Crystal & Symmetry & System & Method & γ_surf [J/m2] \\
\hline
trigonal AlCrV (11-21) surface & P-3m1 & - & r²SCAN & 2.35 \\
tetragonal TcW4 (1 1 0) surface & P4_2/mmc & - & r²SCAN & 3.70 \\
triclinic Al5Ni3Be4O16 (1 -1 2) surface & P-1 & - & r²SCAN & 1.62 \\
Pt2MoO7 & P21/c & (001) surface & r²SCAN & 0.81 \\
monoclinic B4C (0 1 0) surface & Cm & - & r²SCAN & 3.80 \\
chalcopyrite ZnGeAs2 (2 1 1) surface & - & - & r2SCAN+rVV10 & 0.91 \\
Co3Ga2Ge & Cmmm & (010) surface & r²SCAN & 1.42 \\
tetragonal Mn4Co2CdLiS8 (1 1 0) surface & P-42m & - & r²SCAN & 0.63 \\
tetragonal WTaFeMnSr2Ba2O12 (2 1 1) surface & P-4 & - & r²SCAN & 1.08 \\
pyrite-type OsSe2 (1 1 0) surface & - & - & r2SCAN+rVV10 & 1.79 \\
Sr2Ge3O8 & C2/m & (31-1) surface & r²SCAN & 0.66 \\
cubic ZnNb3 (3 2 1) surface & Pm-3n & - & r²SCAN & 2.20 \\